Simulation summary

| Crystal | System | Method | Remark | Result |
|---|---|---|---|---|
| Ge-doped polar orthorhombic ZrO2 (Pca2₁) with Ge on 6.25% of cation sites | (001) film at -3% biaxial strain, one quasi-random Zr30Ge2O64 cell, uniform polarization reversal through the tetragonal structure | GGA-PBEsol | not checked against measurements | energy barrier for polarization reversal 41.7 meV per formula unit; energy difference between the reversed and initial states at fixed dopant positions 9.4 meV per formula unit; half the switched polarization along c 57.2 μC/cm2 |
| wurtzite Al0.75Sc0.25N doped with 4.17% In on the cation sites | stress-free, one quasi-random Al34Sc12In2N48 cell, uniform polarization reversal through the layered hexagonal structure | HSE06 on r2SCAN+rVV10 geometries | not checked against measurements | energy barrier for polarization reversal 141.6 meV per formula unit |
| Mg-Ta co-doped wurtzite AlN with 25% Mg and 12.5% Ta on the cation sites | (0001) film at -1% biaxial strain, one quasi-random Al30Mg12Ta6N48 cell, lowest unconstrained path found for polarization reversal in 48 formula units | r2SCAN+rVV10 | not checked against measurements | energy barrier for polarization reversal 64.9 meV per formula unit |
| Mg-Hf co-doped wurtzite AlN with 25% Mg and 25% Hf on the cation sites | stress-free, one quasi-random Al24Mg12Hf12N48 cell, uniform polarization reversal through the layered hexagonal structure | r²SCAN | not checked against measurements | energy barrier for polarization reversal 45.6 meV per formula unit; energy difference between the reversed and initial states at fixed dopant positions -4.7 meV per formula unit; half the switched polarization along c 102.6 μC/cm2 |
| polar orthorhombic (Pca21) Hf0.5Zr0.5O2 with Pb on 6.25% of the cation sites and compensating vacancies on 3.12% of the O sites | stress-free, one quasi-random Hf15Zr15Pb2O62 cell, lowest unconstrained path found for polarization reversal in 32 formula units | DFT-LDA | not checked against measurements | energy barrier for polarization reversal 27.5 meV per formula unit |
| Ca-Si co-doped wurtzite GaN with 16.7% Ca and 16.7% Si on the cation sites | stress-free, one quasi-random Ga32Ca8Si8N48 cell, uniform polarization reversal through the layered hexagonal structure | GGA-PBEsol | not checked against measurements | energy barrier for polarization reversal 379.3 meV per formula unit; energy difference between the reversed and initial states at fixed dopant positions -2.1 meV per formula unit; half the switched polarization along c 127.2 μC/cm2 |
| polar orthorhombic (Pca21) HfO2 with Y on 6.25% of the cation sites and compensating vacancies on 1.56% of the O sites | stress-free, one quasi-random Hf30Y2O63 cell, uniform polarization reversal through the tetragonal structure | r2SCAN+rVV10 | not checked against measurements; the tetragonal structure is distorted | energy barrier for polarization reversal 66.4 meV per formula unit; energy difference between the reversed and initial states at fixed dopant positions 17.9 meV per formula unit |
| wurtzite AlN doped with 8.33% Lu on the cation sites | (0001) film at -3% biaxial strain, one quasi-random Al44Lu4N48 cell, lowest unconstrained path found for polarization reversal in 48 formula units | GGA-PBEsol | not checked against measurements | energy barrier for polarization reversal 83.0 meV per formula unit |
| polar o-phase of HfO2 (Pca2₁) | (101) film at -1% biaxial strain, uniform polarization reversal with oxygen crossing the cation planes, through Pbcm | r2SCAN+rVV10 | not checked against measurements | energy barrier for polarization reversal 159.6 meV per formula unit; half the switched polarization along c 67.3 μC/cm2; out-of-plane Ps 48.9 μC/cm2 |
| Gd–Ga co-doped polar o-phase ZrO2 (Pca2_1) with Gd on 3.12% and Ga on 3.12% of cation sites, compensated by vacancies on 1.56% of O sites | stress-free, one quasi-random Zr30GdGaO63 cell, uniform polarization reversal through the tetragonal structure | r2SCAN+rVV10 | not checked against measurements | energy barrier for polarization reversal 21.7 meV per formula unit; energy difference between the reversed and initial states at fixed dopant positions 18.4 meV per formula unit; half the switched polarization along c 41.8 μC/cm2 |
| Nb/N co-substituted polar orthorhombic HfO2, Nb at 6.25% of the cation sublattice and N at 3.12% of the anion sublattice | stress-free, one quasi-random Hf30Nb2O62N2 cell, uniform polarization reversal with oxygen crossing the cation planes, through Pbcm | DFT-LDA | not checked against measurements | energy barrier for polarization reversal 161.7 meV per formula unit; energy difference between the reversed and initial states at fixed dopant positions 4.4 meV per formula unit; half the switched polarization along c 67.0 μC/cm2 |
| wurtzite Al0.83Sc0.17N doped with 16.7% Y on the cation sites | stress-free, one quasi-random Al32Sc8Y8N48 cell, lowest unconstrained path found for polarization reversal in 48 formula units | HSE06 on r2SCAN+rVV10 geometries | not checked against measurements | energy barrier for polarization reversal 40.6 meV per formula unit |
| Ti-doped polar orthorhombic ZrO2 (Pca2₁) with Ti on 3.12% of cation sites | stress-free, one quasi-random Zr31TiO64 cell, uniform polarization reversal with oxygen crossing the cation planes, through Pbcm | GGA-PBEsol | not checked against measurements | energy barrier for polarization reversal 128.0 meV per formula unit; energy difference between the reversed and initial states at fixed dopant positions 0.1 meV per formula unit; half the switched polarization along c 66.9 μC/cm2 |
| La/F co-substituted polar orthorhombic HfO2, La at 3.12% of the cation sublattice and F at 1.56% of the anion sublattice | stress-free, one quasi-random Hf31LaO63F cell, uniform polarization reversal with the polar and spacer layers swapping roles | GGA-PBEsol | not checked against measurements | energy barrier for polarization reversal 86.3 meV per formula unit; energy difference between the reversed and initial states at fixed dopant positions 13.9 meV per formula unit; half the switched polarization along c 52.4 μC/cm2 |
| Si-doped polar orthorhombic ZrO2 (Pca2₁) with Si on 3.12% of cation sites | stress-free, one quasi-random Zr31SiO64 cell, uniform polarization reversal with the polar and spacer layers swapping roles | r2SCAN+rVV10 | not checked against measurements | energy barrier for polarization reversal 17.5 meV per formula unit; energy difference between the reversed and initial states at fixed dopant positions 0.1 meV per formula unit; half the switched polarization along c 47.5 μC/cm2 |
| polar orthorhombic (Pca21) ZrO2 with Sr on 3.12% of the cation sites and compensating vacancies on 1.56% of the O sites | (001) film at +2% biaxial strain, one quasi-random Zr31SrO63 cell, uniform polarization reversal with the polar and spacer layers swapping roles | r2SCAN+rVV10 | not checked against measurements; the path passes a structure below both polar states | energy barrier for polarization reversal 20.8 meV per formula unit |